Calculated properties

wurtzite ZnO [P63mc], Na on Zn's site next to interstitial Li, charge 0
functional: r²SCAN
remark: such values missed their lab check, which had only other elements
Zn 2p ΔBE (initial state, defective minus perfect crystal, 4-atom average at 2.8 Å from the defect center): 0.27 eV
Zn 2p binding energy shift relative to defect-free bulk in the initial-state approximation (single atom 3.7 Å from the defect centre): 0.37 eV
Zn 2p binding energy shift relative to defect-free bulk in the initial-state approximation (single atom 4.2 Å from the defect centre): -0.14 eV